Computed values

HSE06//r2SCAN+rVV10 run on reconstructed hydroxylated tetragonal SrTiO3(001) with SrO termination, μ2-OH bridging two Sr plus lattice OH, after substitution of 6.6 OH/nm² by Cl, 1.21 nm² slab cell (remark: a rebuilt layer, which a real surface needn't reach) finished: shift of the vacuum level from the unmodified surface, relative to the potential deep in the slab = 2.57 eV
RPBE//r2SCAN+rVV10 run on clean InP(110) surface after uptake of 0.7 O atoms/nm², 1.47 nm² slab cell (remark: r2SCAN+rVV10 missed its lab check on level shifts; this coverage is unstable against its neighbours, or a lower structure was missed) finished: shift of the vacuum level from the unmodified surface, relative to the potential deep in the slab = 0.24 eV
rev-vdW-DF2//r2SCAN+rVV10 run on β-Si3N4(0001) with 6.0 OH and 6.0 NH per nm², after adsorbing 2.7 HCl per nm², 1.50 nm² cell (remark: a rebuilt layer, which a real surface needn't reach; the starting surface has a lower form) finished: shift of the vacuum level from the unmodified surface, relative to the potential deep in the slab = -0.89 eV
RPBE//r2SCAN+rVV10 run on GaN(0001) surface precovered with 3/4 ML OH and 1/4 ML H2O atop Ga, with 7.6 HF per nm² then adsorbed, 1.05 nm² slab cell (remark: a rebuilt layer, which a real surface needn't reach; the polar slab has an unscreened field; the starting surface has a lower form) finished: shift of the vacuum level from the unmodified surface, relative to the potential deep in the slab = 0.69 eV
rev-vdW-DF2//r2SCAN+rVV10 run on rearranged form of bare monoclinic ZrO2(001), after replacing 0.9 O per nm² by S, 1.07 nm² slab cell finished: shift of the vacuum level from the unmodified surface, relative to the potential deep in the slab = 0.10 eV
r2SCAN+rVV10 run on monolayer H-terminated Ge(111) (one H per top Ge atom) after adsorbing 2.4 HCl molecules per nm², 1.25 nm² slab cell (remark: a rebuilt layer, which a real surface needn't reach; this method missed its lab check on level shifts) finished: shift of the vacuum level from the unmodified surface, relative to the potential deep in the slab = 0.74 eV
r2SCAN+rVV10 run on hexagonal 4H-SiC(11-20), initially bare, with I adsorbed at 3.7 per nm², 1.07 nm² slab cell (remark: this method missed its lab check on level shifts) finished: shift of the vacuum level from the unmodified surface, relative to the potential deep in the slab = -0.23 eV
RPBE//r2SCAN+rVV10 run on initially bare Si0.5Ge0.5(100), with buckled dimers (p(2×2)), after adsorbing 6.5 Cl per nm², 1.23 nm² cell (remark: one random arrangement of the alloy; r2SCAN+rVV10 missed its lab check on level shifts) finished: shift of the vacuum level from the unmodified surface, relative to the potential deep in the slab = 1.09 eV
r2SCAN+rVV10 run on AlN(0001), with three F for every four top Al atoms, after adsorbing 1.0 HF per nm², 1.00 nm² cell (remark: a rebuilt layer, which a real surface needn't reach; the polar slab has an unscreened field) finished: shift of the vacuum level from the unmodified surface, relative to the potential deep in the slab = 0.59 eV
r2SCAN+rVV10 run on surface-hydroxylated bixbyite Y2O3(111) (3.1 × 10¹⁴ bridging OH/cm²) after HCl uptake of 1.0 × 10¹⁴ cm⁻², 1.94 nm² slab cell (remark: a rebuilt layer, which a real surface needn't reach) finished: shift of the vacuum level from the unmodified surface, relative to the potential deep in the slab = 0.30 eV